{"compound": "Cd2HgZnSe4", "space_group": "P-4m2, #115", "method": "PBE0@PBE", "computed electronic band gap [eV]": 1.7}
{"compound": "AuIn2Ga", "space_group": "R3m, #160", "method": "DFT-PBEsol", "elastic constant C13 [GPa]": 48.05, "elastic constant C33 [GPa]": 73.76, "elastic constant C44 [GPa]": 8.72, "directionally averaged bare plasma frequency [eV]": 7.380, "basal-plane Drude plasma energy ħω_p [eV]": 7.120, "free-carrier plasma energy in the c direction [eV]": 7.874}